Compound  Space group  Functional  Result
In2BiTe  R-3m  r²SCAN+rVV10  shortest In–Bi bond length 3.08 angstrom; shortest In–Te bond length 3.12 angstrom
ScIr6Al5  Immm  r2SCAN  absorptive part of the interband relative permittivity at 3 eV 13; absorptive part of the interband relative permittivity at 5 eV 10
Sr3NiGe2O8  P-3m1  r²SCAN+U  avg. spin mag. moment per Ni (own + induced) 2 Bohr magnetons
Ti2VC2  Cmcm  r2SCAN  shortest V–C bond length 2.00 angstrom; shortest Ti–C bond length 2.11 angstrom